Calculated properties

r2SCAN+rVV10 run on zinc-blende BePo(110) finished: γ_surf = 0.48 J m-2